r²SCAN+rVV10 run on Si(001)-2×1 with all other surface sites capped by H, band of the Si-Cl stretch of Cl bonded to Si (mixed with the motion of the slab's own bonds; one mode per cell) at the reacting site before the step Cl* + H* → HCl(g) (with both atoms from the first of two neighbouring top atoms that aren't dimerised (SiH-Cl and SiH-H); each site atom also has an outer H), cell covering 2.4 square nanometres (remark: not checked against measurements; this method's intensities are noisy on Si and Ge, and weak ones by twofold or more) finished: absolute IR intensity A per cell (E-field perpendicular to the surface) = 24 km/mol